Computed values

| formula | space group | method | mh* (lightest in-plane direction, r2SCAN) [mₑ] | r2SCAN in-plane hole effective mass anisotropy ratio (max/min) |
|---|---|---|---|---|
| tin disulfide | Pmmn | derived from a calculation of effective masses (r2SCAN on HSE06+D3's structure, without spin-orbit coupling) | 0.44 | 113.7 |